Simulation summary

When an In atom (bonded to 5 O at 2.07 to 2.28 Å) in amorphous InGaZnO4 of low density (5.53 g/cm³) (defect-free, quenched sample 8) is calculated with HSE06 on r²SCAN geometries (remark: such values missed their lab check, which had only other elements; a learned potential made the glass), the indium-115 quadrupolar coupling C_Q is -268 MHz.